Calculated properties

When an In atom (neighbours O at 2.03, 2.14, 2.14 and 2.27 Å; H at 1.87 Å; nearest metal Zn at 3.19 Å; 1.87 Å from the defect) at an O vacancy holding one H (charge 0; as H on metal; the missing O was bonded to 2 In and 1 Zn; nearest metals Zn at 1.9 Å, In at 2.2 Å, In at 2.2 Å, In at 3.2 Å and Zn at 3.2 Å) in underdense amorphous InGaZnO4 of density 5.53 g/cm³ is calculated with HSE06 on r2SCAN geometries (remark: not checked against measurements; a learned potential made the glass; it may ionize in a larger cell; this method's Ga and In couplings were 30 to 70% too small in two measured radicals; the isotropic part lacks core polarization; this form is never the stable one in HSE06), the A_iso(¹¹⁵In) is 163 MHz, the ¹¹⁵In hyperfine interaction along the principal axis of weakest coupling is 152 MHz, the middle eigenvalue of the In-115 hyperfine matrix (ordered by magnitude) is 153 MHz and the principal ¹¹⁵In hyperfine coupling constant of greatest magnitude is 184 MHz.